[r²SCAN] MnZrN2 [P2/c, monoclinic]: formation energy = -1.24 eV/atom